YIn₃N₄ in C2/m by DFT-PBE (remark: doubtful) -> hole mass (harmonic mean over directions) 0.505 m_e
rutile-type silicon(IV) oxide by revTPSS -> hole mass (harmonic mean over directions) 1.206 m_e